Calculated properties

crystal & space group & case & functional & remark & result \\
\hline
clean W(110) surface & - & F atom (bonded to 2 W of the surface) of reacted SF6 (split into FS (on W) and 5 × F (on W)), coverage 0.88 per nm² & r2SCAN on r2SCAN+rVV10 geometries & other products may be lower & ground-state partial charge on F from Bader analysis -0.71 e; QTAIM charge of F in the presence of the core hole, including the hole's charge -0.06 e; adsorbate's uptake of Bader electrons in response to core ionisation (overstates the charge transfer) 0.43 \\
polar orthorhombic (Pca21) HfO2 with Al on 6.25% of the cation sites and compensating vacancies on 1.56% of the O sites & - & (111) film at +1% biaxial strain, one quasi-random Hf30Al2O63 cell & PBEsol & not checked against measurements & a-axis lattice parameter 5.247 Å; cell length b 5.009 Å; lattice constant c 5.038 Å \\
ZrSi2 & Cmcm & Ti on Si's site, the 4c Si site whose nearest neighbor is Si at 2.60 Å & PBEsol & not checked against measurements; it's magnetic in only some functionals & defect formation energy relative to the lowest-energy Ti site at the Zr-rich limit where a native defect becomes spontaneous 0.76 eV; defect formation energy relative to the lowest-energy Ti site at the Si-rich limit where a native defect becomes spontaneous 5.33 eV; E$_f$ − E$_f$,min for Ti sites at mid-range chemical potentials 2.59 eV \\
clean GaN(000$\bar{1}$) 2x2, Ga adatom model & - & reaction In(CH3)3(g) → In(CH3)2* + CH3* (dissociative adsorption; In(CH3)2 goes to the N rest atom and CH3 to the Ga adatom) at an adatom and the nearest rest atom (bare Ga and bare N), 1.05 nm² cell & r2SCAN+rVV10 & - & In-N internuclear distance across the new bond in the optimized product structure 2.12 Å; C-Ga internuclear distance across the new bond in the optimized product structure 1.95 Å \\
gas-phase DEA channel Hf(OH)$_2$ + e⁻ → Hf(OH)⁻ + OH & - & - & CCSD(T)//ωB97X-D3(BJ) & not checked against measurements & thermodynamic threshold energy at 0 K 5.72 eV \\
gaseous Si(NMe2)2(NEtMe) & - & name: bis(dimethylamido)(ethylmethylamido)silicon & binary-encounter-Bethe (BEB) theory on Hartree-Fock orbitals with an ωB97M-V threshold & not checked against measurements & peak electron-impact TICS 28.8 Å²; E(σ$_{max}$) for electron-impact ionization 75 eV \\
amorphous Al$_2$O$_3$ bearing 7.2 OH groups per square nanometer & - & C atom (in C3H7Cl2Si; bonded to 3 H and C) of reacted Si(nPr)Cl3 (split into C3H7Cl2Si (on O) and Cl (with no bond to the surface)), coverage 0.90 per nm² & r2SCAN ΔSCF on r2SCAN+rVV10 geometries & not checked against measurements; one small patch, and a learned potential made the glass; the surface is metastable, as it has a lower form; other products may be lower & core-level C 1s binding-energy shift (relative to C bonded to 3 H and C in gaseous Si(nPr)Cl3) -0.93 eV; initial-state part of the C 1s shift (relative to C bonded to 3 H and C in gaseous Si(nPr)Cl3) -0.36 eV; final-state (screening) part of the C 1s shift (relative to C bonded to 3 H and C in gaseous Si(nPr)Cl3) -0.57 eV \\
reaction SiH$_2$BrI(g) + e⁻ → SiHBrI⁻(g) + H(g) & - & - & PBE0-D3(BJ)//ωB97X-D3(BJ) & not checked against measurements & thermodynamic threshold energy at 0 K 0.97 eV \\
substitutional fluorine impurity (F_O) in an amorphous oxide of In and Zn in the atomic ratio 1:5 & - & charge -1, as a fluoride ion, with two electrons trapped near it, with F bonded to Zn at 2.01 Å, Zn at 2.06 Å, Zn at 2.20 Å & r2SCAN & a learned potential made the glass; in a larger cell the conduction band may take its electrons & harmonic frequency of the defect's highest localized mode with the host clamped 346 cm-1; Bader charge q$_{Bader}$ of that F -0.81 e \\
the gas-phase dissociative ionization e⁻ + RuBr2(CO)3 → RuBr(CO)3 + Br⁺ + 2 e⁻ & - & - & B2GP-PLYP-D3(BJ)//ωB97X-D3(BJ) & not checked against measurements & thermodynamic threshold energy at 0 K 14.29 eV \\
third intermediate in the aqueous cleavage of the Si-N bond of Si(NHSiH3)3-NH2 (a cluster model of silicon nitride) by HF with H3PO4 & - & 3 further explicit waters, etchant at 1 mol/L, its parts already together, associative path; at this point: adduct & B3LYP-D4/C-PCM & - & length of the Si–N bond to the leaving group 1.979 Å \\
F-covered bixbyite In$_2$O$_3$(111) with 3.4 F atoms per nm² & - & ligand transfer F* + SOCl2 → Cl* + SOFCl, which hands Cl to a top In atom (originally bonded to 3 O and 3 F), 1.78 nm² cell & rev-vdW-DF2//r2SCAN+rVV10 & r2SCAN+rVV10 missed its lab check on barriers; a higher saddle may lie on the way; the barrier may be largely the molecule's release from another site & energy barrier from the adsorbed state 1.23 eV; E$_{TS}$ relative to the separated reactants 0.51 eV; reverse activation barrier relative to the adsorbed products 0.05 eV \\
surface decomposition of (CH$_3$)$_3$CNH$_2$* to (CH$_3$)$_3$CNH* + H* on the Si termination of Mo$_3$Si(110) & - & - & optB88-vdW//rev-vdW-DF2 & not checked against measurements & Δ$_r$E for separately adsorbed species 0.15 eV \\
amorphous oxide with a metal composition of In:Ga:Zn = 1:1:2 & - & O atom (bonded to 1 In, 1 Ga and 2 Zn; 2.84 Å from the defect) at an O vacancy holding one H (charge +1; as H on metal; the missing O was bonded to 1 Ga and 2 Zn; nearest metals Ga at 1.8 Å, Zn at 2.0 Å, Zn at 2.5 Å, Zn at 3.5 Å and Zn at 3.7 Å) & r2SCAN & not checked against measurements; a learned potential made the glass; without the cell's charged background, about 0.2 eV higher per unit of positive charge; with the core hole its sign may differ & O 1s binding energy shift in the initial-state approximation, relative to the O mean in the pristine film 0.30 eV; initial-state O 1s core-level binding energy shift relative to the same atom in the defect-free structure 0.10 eV \\
reaction Ni(CH2CHCH2)(Cp)* → Ni(CH2CHCH)(Cp)* + H* on Ni-terminated δ-Ni2Si(100) (axes b < a < c) & - & - & RPBE//rev-vdW-DF2 & this method puts whole depositions too far uphill & Δ$_r$E for separately adsorbed species 0.23 eV \\
TiAl$_2$ & #65 & aluminum-on-titanium-site plus titanium monovacancy pair, with the a axis shorter than b & PBEsol & the same calculation in r2SCAN missed its lab check on diffusion in compounds; may not be converged with the cell's size & E$_m$ along b 2.50 eV; total diffusion barrier along the b axis including defect formation, at stoichiometry and 300 °C 4.90 eV; diffusion barrier along [010] with the lowest metastable state along the pathway as the energy zero 2.40 eV \\
tetragonal (P42/nmc) Hf0.5Zr0.5O2 with Cd on 3.12% of the cation sites and compensating vacancies on 1.56% of the O sites & - & stress-free, one quasi-random Zr16Hf15CdO63 cell & r2SCAN+rVV10 & - & cell volume normalised by the number of cation sites 33.33 Å^3 \\
beta-Si$_3$N$_4$ (0001) with 6.0 OH and 6.0 NH groups per nm² & - & reaction Hacac → acac* + H* (by O-H scission, opening one of the surface's Si-N bonds; Hacac = acetylacetone (enol)), 1.50 nm² cell, gas at 10 Pa & transition-state theory on ωB97M-V//r2SCAN+rVV10 & r2SCAN+rVV10 missed its lab check on sticking probabilities; the product can fall back, so it assumes a further step that takes 1 s; the slab has a lower form; with estimated vibrations & log10(r$_{net}$ / s⁻¹) per site at 150 °C, competing reactions neglected -22.2; log10(r$_{net}$ / s⁻¹) per site at 250 °C, competing reactions neglected -20.7; log10(r$_{net}$ / s⁻¹) per site at 350 °C, competing reactions neglected -19.7; log10(r$_{net}$ / s⁻¹) per site at 450 °C, competing reactions neglected -19.0 \\
biaxially strained (−1.5%) clean Ge(001)-(2×1) & - & reaction BH3(g) → BH2* + H* (dissociative adsorption) at the two atoms of one dimer (bare Ge and bare Ge), 2.48 nm² cell & RPBE//r2SCAN+rVV10 & r2SCAN+rVV10 missed its lab check on barriers; other bonds change too & E$_a$,rev 0.17 eV \\
hydroxylated monoclinic HfO$_2$($\bar{1}$11) with 2.3 terminal and 2.3 bridging OH/nm² & - & reaction O-Hf(NMe2)3* + O3 → O-Hf(NMe2)2(NMeCH2-OOOH)* (oxidant's insertion; following O-H* + Hf(NMe2)4 → O-Hf(NMe2)3* + HNMe2; the grafted Hf is bonded to two O of the surface), 1.31 nm² cell & r2SCAN+rVV10 & - & zero-point energy correction to the reaction energy from the separated reactants to the product 0.14 eV \\
bare NiSi (010) substrate (Pnma axes, b < a, c) & - & surface Si atom (bonded to 4 Ni and Si, and to B of the adsorbate; 0.1 Å above the adsorbate-free surface's top heavy atom) beside reacted BCl3 (split into BCl2 (on Ni and Si) and Cl (on Si)), coverage 0.89 per nm² & r2SCAN ΔSCF on r2SCAN+rVV10 geometries & its lab check passed, but had no case like this; the thin slab distorts; the surface is metastable, as it has a lower form; other products may be lower & Si 2p3/2 core-electron binding energy (CEBE) from E$_F$ on a scale anchored to one measured line 98.83 eV; ΔBE(Si 2p3/2) vs. the substrate peak -0.74 eV; Si 2p3/2 CLS in the initial-state approximation, relative to the substrate peak -0.70 eV; final-state (screening) contribution to the Si 2p3/2 binding energy shift from the substrate line -0.04 eV \\
CuAu-I AlGaAs$_2$ & - & magnesium in an interstitial position, an ordered alloy & HSE06 & a further charge may be stable; a lower state may be missing; the guest may have taken a host atom's site; this method missed its lab check & lowest thermodynamically stable charge state 0.00 e \\
P replacing one S atom in an isolated Janus WSSe monolayer of 2H type & - & - & dielectric-dependent range-separated hybrid r2SCAN & - & thermodynamically stable charge state with the Fermi level at mid-gap -1 e; stable charge state, max. 0.00 e; minimum stable charge state -1 e \\
Si-O bond breaking by F⁻(aq) in SiO$_2$ modeled as a Si(OH)F$_2$-OSiH$_3$ cluster & - & 3 further explicit waters, etchant at 1 mol/L, associative path & DLPNO-CCSD(T)/CBS//B3LYP-D4 plus ωB97M-V/SMD solvation & this method missed its lab check; the change with temperature is unreliable & log10 of the Eyring rate constant per bond (s⁻¹) at 80 °C and 1 M etchant 0.3 \\
zincblende zinc selenide & #216 & zinc-site aluminum & r2SCAN & - & closest aluminum–selenium distance, charge state +1 2.40 Å; magnitude of the Al displacement from its lattice site for defect charge +1 0.00 Å \\
a free-standing (201) film of 7 cation layers cut from antipolar orthorhombic (Pbca) ZrO2 & - & indexed on a 10.1 × 5.3 × 5.1 Å cell, bare & r2SCAN+rVV10 & not checked against measurements; the k-mesh can miss a band edge & energy from the valence band maximum to the vacuum level (average of both surfaces) 6.06 eV; electron affinity averaged over both surfaces 1.94 eV; computed band gap (counting any surface states) 4.13 eV \\
Tl$_{11}$Cd$_2$Rb$_5$ & #38 & r2SCAN structure, axes a < c < b & PBEsol & - & ballistic conductance per unit area across the (111) plane 0.205 ×10¹⁵ S/m² \\
amorphous oxide with a metal composition of In:Ga:Zn = 1:3:6 & - & O atom (neighbours Ga at 1.86 Å (which has 4 O), Ga at 1.91 Å (3 O), Zn at 1.92 Å (4 O); 3.08 Å from the defect) at an O vacancy holding one H (charge 0; as H on metal; the missing O was bonded to 1 Ga and 3 Zn; nearest metals Ga at 1.8 Å, Zn at 1.9 Å, Zn at 2.4 Å, Zn at 2.7 Å and Ga at 2.9 Å) & HSE06 on r2SCAN geometries & not checked against measurements; a learned potential made the glass; it may ionize in a larger cell; this form is never the stable one in HSE06 & ¹⁷O a$_{iso}$ -124 MHz; smallest-magnitude ¹⁷O A-tensor principal component -110 MHz; ¹⁷O hyperfine tensor eigenvalue of second-largest magnitude -111 MHz; largest-magnitude principal value of the ¹⁷O hyperfine tensor -151 MHz \\
silicon dangling bond back-bonded to one silicon and two germanium atoms near the interface of HfO$_2$/SiO$_2$ on Si$_{0.75}$Ge$_{0.25}$(001) biaxially strained to match silicon & - & 0.6 Å into the Si0.75Ge0.25 from interface 4, the lower (001) face of Si0.75Ge0.25 against SiO2, total charge 0, reaction: Si• + HCl → Si-Cl + H & HSE06 & one path at one site in one model; the released atom ends up bonded, not free; not checked against measurements & energy of the reaction-path starting point relative to the neutral dangling bond and HCl at infinite separation 1.35 eV; energy change from the isolated neutral dangling bond and gaseous HCl to the final state 1.01 eV; ΔE of reaction, isolated reactants to isolated products 1.52 eV \\
hexafluorobutadiene adsorbed on bare RuAl(110) & - & coverage 1.00 per nm², intact & r2SCAN+rVV10 & this method missed its lab check; at best metastable, as a reacted form is lower in r2SCAN+rVV10 & ΔE$_{ads}$ (negative means binding) -2.75 eV \\
NiLaBN & #129 & r2SCAN structure & r2SCAN with spin–orbit coupling & - & ρλ along the a axis at constant λ 10.2 ×10⁻¹⁶ Ω m²; (ρ₀λ)_c, constant mean free path 20.3 ×10⁻¹⁶ Ω m²; ratio λ/⟨σ⟩ of mean free path to direction-averaged conductivity (constant λ) 12.2 ×10⁻¹⁶ Ω m² \\
clean Si(001)-(2×1) surface & - & band of the Si-H stretch of SiH bonded to three Si (one mode per cell) at the reacting site after the step SbH3(g) → SbH2* + H* (at the two atoms of one dimer (bare Si and bare Si)), 2.4 nm² cell & PBEsol & not checked against measurements; the product may have lower forms; rough, from few k-points & infrared intensity per cell, sum of the two in-plane polarizations 15 km/mol \\